Calculated properties

[optB86b-vdW] α-W, (111) face, 4.6 Å slab (remark: doubtful: it includes the strain energy of another functional's geometry): γ_surf = 3.91 J m⁻² [experiment: W (Im-3m): mean surface energy = 2.9 J/m²]
[DFT (PBEsol)] Cu3Sn (P63/mmc), (0001) surface, 8.6 Å film (remark: doubtful: it includes the strain energy of another functional's geometry): γ_surf = 1.20 J m⁻²
[DFT-LDA] moncheite (PtTe₂), (11-20) face, 10.1 Å slab: γ_surf = 0.98 J m⁻²
[DFT (PBEsol)] VNiSi (F-43m), (110) face, 7.7 Å slab: γ_surf = 2.18 J m⁻²
[SevenNet-0 (machine-learned potential)] B2 CoAl, (110) face, 16.1 Å slab: γ_surf = 1.98 J m⁻²
[PBE+U] rutile (TiO₂), (100) face, 6.9 Å slab (remark: doubtful: it includes the strain energy of another functional's geometry): γ_surf = 0.85 J m⁻² [experiment: TiO2 (rutile, P42/mnm): mean surface energy = 2.2 J/m² (anhydrous surface)]
[PBE+D3] Li2ZnGeO4 (C2/m), (010) surface, 7.3 Å film (remark: doubtful: it includes the strain energy of another functional's geometry): γ_surf = 1.70 J m⁻²
[DFT-LDA] trigonal Y₂O₂S, (11-20) face, 5.6 Å slab (remark: doubtful: it includes the strain energy of another functional's geometry): γ_surf = 1.49 J m⁻²
[EAM (force field)] fcc Co, (001) face, 20.8 Å slab: γ_surf = 2.47 J m⁻² [experiment: Co (Fm-3m): mean surface energy = 2.282 J/m² (high temperature, near melting point)]
[DFT (PBEsol)] MnP-type NiGe, (001) face, 5.7 Å slab: γ_surf = 1.56 J m⁻²
[PET-MAD-S 1.6 (machine-learned potential)] CuPt-ordered InAs₀.₅Sb₀.₅, (11-20) face, 8.9 Å slab: γ_surf = 0.48 J m⁻²
[PET-OMat-S (machine-learned potential)] CaAl2Si2-type BaCd₂As₂ (P-3m1), (10-11) face, 3.5 Å slab: γ_surf = 0.39 J m⁻²
[PET-OMat-S (machine-learned potential)] NbAs₂ (I4/mmm), (110) face, 4.8 Å slab: γ_surf = 0.78 J m⁻²
[PBE+D3(BJ)] S (Cmmm), (001) face, 10.3 Å slab: γ_surf = 0.27 J m⁻²
[DFT (PBE)] FeNiGe2 (Pmn21), (010) surface, 5.5 Å film (remark: doubtful: it includes the strain energy of another functional's geometry): γ_surf = 2.07 J m⁻²
[DFT (PBE)] ordered Hg₀.₅Zn₀.₅Se (P3m1), (11-20) face, 4.1 Å slab (remark: doubtful: it includes the strain energy of another functional's geometry): γ_surf = 0.10 J m⁻²
[PBE+D3(BJ)] zinc-blende AlP, (110) face, 9.7 Å slab: γ_surf = 1.20 J m⁻²
[PET-OMat-S (machine-learned potential)] 4H-ZnS, (10-10) face, 6.7 Å slab: γ_surf = 0.46 J m⁻²
[PET-MAD-S 1.6 (machine-learned potential)] ordered W₀.₅Mo₀.₅Si₂ (C2/m), (110) face, 8.9 Å slab: γ_surf = 2.37 J m⁻²
[DFT-LDA] B2 MgAu (Pm-3m), (110) surface, 20.8 Å film (remark: doubtful: it includes the strain energy of another functional's geometry): γ_surf = 1.05 J m⁻²
[r2SCAN meta-GGA] NaFeAs (P4/nmm), (100) face, 3.9 Å slab (remark: doubtful: it includes the strain energy of another functional's geometry): γ_surf = 1.05 J m⁻²
[PBEsol+D3] LiInF₄ (Pbcn), (010) face, 17.6 Å slab (remark: doubtful: it includes the strain energy of another functional's geometry): γ_surf = 0.85 J m⁻²
[DFT (PBEsol)] BaLa₂HfO₆ (P2₁/c), (001) face, 17.4 Å slab: γ_surf = 1.04 J m⁻²
[DFT (PBEsol)] Rh₂Sn (Pnma), (100) face, 11.0 Å slab: γ_surf = 1.75 J m⁻²
[MEAM (force field)] PdNi₃ (P2₁/m), (010) face, 7.2 Å slab: γ_surf = 1.85 J m⁻²
[DFT (PBE)] FeAs4 (C2/c), (001) surface, 8.9 Å film (remark: doubtful: it includes the strain energy of another functional's geometry): γ_surf = 0.60 J m⁻²
[DFT (PBE)] MgZn₂O₃ (P3m1), (11-20) face, 9.8 Å slab: γ_surf = 1.01 J m⁻²
[PET-MAD-S 1.6 (machine-learned potential)] B1 LiCl, (001) face, 12.7 Å slab: γ_surf = 0.19 J m⁻²
[PET-OMat-S (machine-learned potential)] orthorhombic NiSi (Pnma), (001) face, 11.2 Å slab: γ_surf = 1.81 J m⁻²
[DFT (PBEsol)] W₅Mo (Cmmm), (010) face, 9.0 Å slab (remark: doubtful: it includes the strain energy of another functional's geometry): γ_surf = 3.56 J m⁻²
[DFT (PBEsol)] InAlPAs (R3m), (11-20) face, 4.1 Å slab: γ_surf = 0.56 J m⁻²
[r2SCAN meta-GGA] Ru₂FePb (Fm-3m), (110) face, 8.8 Å slab (remark: doubtful): γ_surf = 1.56 J m⁻²